Within HSE06-D3(BJ)//r2SCAN+rVV10, the reaction Al* + 3 F* + 2 Sn(acac)2(g) → Al vacancy + AlF(acac)2(g) + 2 SnF(acac)(g) at a top Al atom (originally bonded to 5 F) on a-AlF3 (1.39 nm² surface cell) (remark: r2SCAN+rVV10 missed its lab check on which materials etch; one site of one small amorphous model) is found to have an overall reaction energy per atom removed of 2.37 eV.

The carbon-carbon pair (C_Si–C_O) in α-quartz SiO2 in P3221, #154 (charge -1, spin 1/2, about C1 symmetry, nucleus: O with 2 Si at 1.58 to 1.65 Å, 2.66 Å from the atom with the most spin) was studied in PBEsol on HSE06 geometries (remark: this charge is never the stable one), where its ¹⁷O Fermi contact term equals -11.1 MHz, its electron–nuclear dipolar coupling constant T for ¹⁷O (A∥ = A_iso + 2T) equals -3.07 MHz, its ¹⁷O quadrupole coupling constant equals -5.56 MHz and its N↑ − N↓ in the atom's Voronoi cell equals 0.020 electrons.

the aqueous cleavage of the Si-O bond of Si(CH3)3-OSi(OH)3 (a cluster model of a silylated oxide or low-k film) by F⁻ with NH4⁺ (with 3 extra water molecules treated explicitly, 1 mol L⁻¹ preassembled etchant, via an associative pathway) was studied in PBE0-D3(BJ)/SMD//B3LYP-D4 (remark: this method missed its lab check; the change with temperature is unreliable), where its log10 k (Eyring, per bond, k in s⁻¹, 80 °C, 1 M preassociated etchant) equals -2.3.

the Si-terminated C54 TiSi2(111) slab with Ge substituted at one Si site 0.6 Å below the surface (shortest axis a, longest axis c) was studied in r2SCAN+rVV10 on rescaled rev-vdW-DF2 geometries (remark: the same calculation in rev-vdW-DF2 missed its lab check on pure metals; the clean surface is partly reconstructed), where its Ge_Si defect formation energy with chemical potentials from solid Ge and solid Si equals -0.09 eV and its E_segr from a like site at 4.4 Å depth to this site (negative if exothermic) equals -0.38 eV.

Within CCSD(T)//ωB97X-D3(BJ), gaseous nOctSH (name: 1-octanethiol) is found to have a vertical IP of 9.14 eV and an ionization energy (adiabatic) of 8.78 eV.

the reaction MoO2Cl2* + H* → MoO2Cl* + HCl* on Si-terminated Mo5Si3(110) was studied in harmonic transition-state theory on rev-vdW-DF2 (remark: this method missed its lab check on barriers), where its 200 °C forward rate constant per site at unit coverages, log10(k/s⁻¹) equals -1.8, its 300 °C forward rate constant per site at unit coverages, log10(k/s⁻¹) equals 1.2, its 400 °C forward rate constant per site at unit coverages, log10(k/s⁻¹) equals 3.4 and its log10 of the backward rate constant in site⁻¹ s⁻¹ at 300 °C and unit coverages equals 8.7.

Within r2SCAN ΔSCF on r2SCAN+rVV10 geometries, a Cl atom (in Cl4Ta; bonded to Ta, and to Si of the surface) of reacted TaCl5 (split into Cl4Ta (on Si) and Cl (on Si)) on unpassivated silicon (100) in the p(2×2) tilted-dimer structure (adsorbed at an areal density of 0.85/nm²) (remark: its lab check passed, but had no case like this; other products may be lower) is found to have a Cl 2p3/2 binding energy (referenced to the vacuum level of the adsorbate-free surface, calibrated to one measured line) of 204.65 eV.

a single silicon atom substituted into the rhodium lattice 3.7 Å beneath the (100) face was studied in rev-vdW-DF2, where its signed vertical distance of Si above the clean slab's top atoms equals -3.76 Å, its Δr(Si) relative to the lattice site equals 0.02 Å, its Si–Rh nearest-neighbour distance equals 2.67 Å, its Bader charge of the silicon atom equals 0.63 e and its maximum displacement of the host atoms equals 0.04 Å.

Within r²SCAN, regular network O atom close to the interface of amorphous SiO2 on amorphous InGaZnO4 (0.8 Å into the amorphous InGaZnO4 from interface 1, total charge +1, reaction: O-H → H on another O, sought towards the channel's middle) (remark: one path at one site in one model; may include a change elsewhere in the stack; not checked against measurements) is found to have a ΔE‡ (forward) of 1.22 eV, a reverse reaction barrier of 0.72 eV and an energy difference between final and initial states, E_f − Ei of 0.50 eV.

Within r2SCAN+rVV10, a free-standing (101) film of 6 cation layers cut from rutile (P42/mnm) TiO2 (2×1 cell, with 2 HCl taken up on each face per 50 Å² cell) (remark: not checked against measurements; sensitive to the arrangement of H) is found to have an absolute electrostatic potential energy difference between the vacuum regions on either side of the slab of 0.00 eV and a ΔIP vs. bare film (bulk VBM reference, mean of both surfaces) of 1.13 eV.

Within r2SCAN ΔSCF on r2SCAN+rVV10 geometries, a C atom (in C2F3O; bonded to 3 F and C) of reacted CF3COOH (split into OH (on Si) and C2F3O (on Ni and Si)) on clean NiSi(010) (Pnma setting, b the shortest axis) (adsorbed at an areal density of 0.89/nm²) (remark: its lab check passed, but had no case like this; the thin slab distorts; the surface is metastable, as it has a lower form; other products may be lower) is found to have a binding energy of the C 1s photoemission line (zero at the Fermi level, calibrated using one measured line) of 290.92 eV.

Within HSE06 ΔSCF, an O atom (bonded to 2 Si at 1.60 to 1.61 Å with an angle of 150°; 2.4 Å from the defect's centre; 6.4 Å into the amorphous SiO2 from the interface) at an O vacancy (charge 0; 5.9 Å into the amorphous SiO2 from the interface) in a stack of amorphous Al2O3/amorphous SiO2 heterostructure (remark: atoms' shifts narrowly missed their lab check; one small model of the interface; includes this model's interface dipole) is found to have an O 1s core-electron binding energy shift (ΔCEBE), zeroed at the interior average of the amorphous Al2O3 film without the defect of 0.39 eV.

Within r²SCAN, an In atom (neighbours O at 2.08, 2.10, 2.12 and 2.14 Å; nearest metal Ga at 2.99 Å; 1.84 Å from the defect) at an O vacancy holding one H (charge 0; as H on metal; the missing O was bonded to 3 In and 1 Zn; nearest metals Ga at 1.7 Å, In at 1.8 Å, In at 2.3 Å, Zn at 2.9 Å and In at 3.6 Å) in amorphous InGaZnO_x (In/Ga/Zn molar ratio 2/1/1) (remark: not checked against measurements; a learned potential made the glass; this method's Ga and In couplings were 30 to 70% too small in two measured radicals; the isotropic part lacks core polarization; this form is never the stable one in HSE06) is found to have an isotropic hyperfine interaction with the indium-115 nucleus of 529 MHz, a ¹¹⁵In HFCC (smallest-magnitude principal component) of 504 MHz, an intermediate-magnitude principal value of the ¹¹⁵In hyperfine tensor of 506 MHz and a principal value of A(¹¹⁵In) with the largest magnitude of 577 MHz.

Within transition-state theory on r2SCAN+rVV10 (no better than guessing on published processes), the initial uptake of trichloro(cyclopentadienyl)hafnium after the inhibitor bis(dimethylamino)dimethylsilane (100 Pa; a full layer wherever it stays) on bare W(110) versus amorphous SiO2 with 4.1 OH per nm² (precursor at 10 Pa) (remark: this method missed its lab check on sticking probabilities; first steps on ideal surfaces, not a film's selectivity; one patch of a glass that a learned potential made; the limits are for a further step that takes 1 s or no time; the slab has a lower form; this approach missed its lab check on selectivity; uptake on SiO2 may be too high; uptake on W(110) may be too high) is found to have a lower bound on log10 of the ratio of uptake rates, W(110) to SiO2, at 150 °C of -6.1 and a maximum log10 ratio of uptake rates, W(110) over SiO2, at 150 °C (upper bound) of -5.0.

the elementary step MoH2* + * → MoH* + H* on Mo(111) was studied in optB88-vdW//rev-vdW-DF2 (remark: this method puts whole depositions too far uphill), where its ΔEr (each adsorbed species calculated separately) equals 0.12 eV.

Within r2SCAN+rVV10, Ru on free-standing pristine 1L h-BN under +2% biaxial strain (tensile) (adatom at its binding site) (remark: this method missed its lab check) is found to have an out-of-plane distance from the centre plane of the sheet of 1.77 Å.